{"formula": "CaCO3", "sg": "P-1", "case": "neutral C interstitial, 30-atom cell, from the pure elements", "xc": "LDA", "remark": "doubtful: it includes the strain energy of another functional's geometry", "defect formation energy [eV]": 4.14}
{"formula": "ScRhNi2B", "sg": "P4/mmm, No. 123", "case": "neutral O_i center, 30-atom cell, from the pure elements", "xc": "PBEsol", "defect formation energy [eV]": -2.79}
{"formula": "LaTaN2O", "sg": "Pmc2_1, No. 26", "case": "neutral O_i center, 40-atom cell, from the pure elements", "xc": "vdW-DF2", "remark": "doubtful: it includes the strain energy of another functional's geometry", "defect formation energy [eV]": 0.01}
{"formula": "Ca2CoIn8", "sg": "P4/mmm, No. 123", "case": "neutral In_i center, 33-atom cell, from the pure elements", "xc": "HSE06", "remark": "doubtful: it includes the strain energy of another functional's geometry", "defect formation energy [eV]": 1.84}
{"formula": "Pt11Al5", "sg": "P2/m, No. 10", "case": "neutral V_Al center (next to 2 Al and 10 Pt), 32-atom cell, Pt-rich", "xc": "mBEEF", "remark": "doubtful: it includes the strain energy of another functional's geometry", "defect formation energy [eV]": 0.69}
{"formula": "Sr6Ga5N", "sg": "R-3c", "case": "neutral Ga vacancy (3-fold site), 24-atom cell, from the pure elements", "xc": "r2SCAN+D3(BJ)", "defect formation energy [eV]": 1.70}
{"formula": "Sb4SeTe5", "sg": "Imm2, No. 44", "case": "neutral V_Sb center (site 2 of 4), 30-atom cell, from the pure elements", "xc": "HSE06", "remark": "doubtful: it includes the strain energy of another functional's geometry", "defect formation energy [eV]": -1.14}
{"formula": "NbMoPt2Al4", "sg": "Pmm2, No. 25", "case": "neutral V_Pt center (next to 6 Al, 4 Nb and 2 Pt), 32-atom cell, from the pure elements", "xc": "PBEsol", "defect formation energy [eV]": 0.99}
{"formula": "Sn3Ge7Si2", "sg": "C2, No. 5", "case": "neutral V_Ge center (site 4 of 6), 36-atom cell, from the pure elements", "xc": "PET-OMAD-S (machine-learned potential)", "defect formation energy [eV]": 0.80}
{"formula": "BaAg2SiSe2Te2", "sg": "C2, No. 5", "case": "neutral V_Ba center, 32-atom cell, from the pure elements", "xc": "optB88-vdW", "remark": "doubtful: it includes the strain energy of another functional's geometry", "defect formation energy [eV]": 5.24}
{"formula": "AgCu2VSe4", "sg": "P-42m, No. 111", "case": "neutral Vac_Ag center, 32-atom cell, from the pure elements", "xc": "r2SCAN+rVV10", "defect formation energy [eV]": 0.65}
{"formula": "Al5PAs2Sb2", "sg": "R3m, No. 160", "case": "neutral Sb_P center, 70-atom cell, from the pure elements", "xc": "PBEsol", "defect formation energy [eV]": 0.64}